CH3C(O)CHCO on Cu(111)
functional: rev-vdW-DF2
minimum adsorbate–surface O–Cu distance: 1.96 Å
minimum adsorbate–surface C–Cu distance: 2.12 Å
d_max(C-C) within the adsorbate: 1.51 Å
maximum C-O bond length within the adsorbate: 1.29 Å